Simulation summary

When ScTi4N5 (Immm) (substrate: TiN(001)) is calculated with r²SCAN, the lattice mismatch strain with the TiN(001) substrate at the best simple match is 11.6 % and the MCIA on TiN(001) (mismatch ≤ 2%) is 45 Å².